GaSnSb [P63mc], (11-20) surface
functional: r2SCAN+rVV10
surface energy: 0.60 J/m^2

CsAg [I41md], (103) surface
functional: r²SCAN
remark: may be polar
surface energy: 0.10 J/m^2

Co3Si [Cmcm], (010) surface
functional: GGA-PBEsol
surface energy: 2.60 J/m^2

VMnNaO4 [Pnma], (210) surface plane
functional: r2SCAN+U+rVV10
surface energy: 0.85 J/m^2

PdMn3F8 [P2], (120) surface plane
functional: r2SCAN+U
surface energy: 0.67 J/m^2

LiIn4GeBi3 [P-43m], (321) surface plane
functional: r2SCAN+rVV10
surface energy: 0.57 J/m^2

LiLa4MoTc2O12 [P-1], (11-2) surface
functional: r²SCAN
surface energy: 1.37 J/m^2

Ba2Sb2Te5 [P2_1/c], (001) surface plane
functional: r²SCAN
surface energy: 0.25 J/m^2

C7HN [Pnma], (021) surface plane
functional: r²SCAN
surface energy: 0.06 J/m^2

Fe4Pb3O9 [R-3], (10-11) surface plane
functional: r2SCAN+U
surface energy: 0.67 J/m^2

Sn2ZnSb2 [C2/m], (31-1) surface plane
functional: r2SCAN+rVV10
surface energy: 0.65 J/m^2

Cr2IrO6 [P42/mnm], (110) surface
functional: r²SCAN
surface energy: 1.34 J/m^2

MoCo2LiN4 [I-42m], (213) surface plane
functional: r²SCAN
surface energy: 1.24 J/m^2

Ag2ZrTiN2S2 [Pm], (001) surface
functional: r²SCAN
surface energy: 0.39 J/m^2

AlMn4Ti3 [P4/mmm], (112) surface plane
functional: r²SCAN
surface energy: 1.80 J/m^2

CeSiC2 [I-42d], (301) surface plane
functional: r²SCAN
surface energy: 1.45 J/m^2

Fe4Co2O9 [P-3c1], (01-13) surface plane
functional: r²SCAN
surface energy: 1.37 J/m^2

NaLiLu2N8O24 [P1], (100) surface plane
functional: r²SCAN
remark: may be polar
surface energy: 0.14 J/m^2

Rb2BaTe2O8 [R-3m], (01-15) surface
functional: r²SCAN
surface energy: 0.31 J/m^2

Al5Mn2 [P4/mbm], (100) surface plane
functional: r²SCAN
surface energy: 1.45 J/m^2

clinoenstatite (magnesium metasilicate), (010) surface plane
functional: r2SCAN+rVV10
surface energy: 1.38 J/m^2

Sr2Ge3O8 [C2/m], (31-1) surface plane
functional: r²SCAN
surface energy: 0.66 J/m^2

Ca5Fe6O14 [R-3], (01-12) surface
functional: r²SCAN
surface energy: 1.06 J/m^2

Sc2MnS4 [Imma], (001) surface plane
functional: r²SCAN
surface energy: 0.72 J/m^2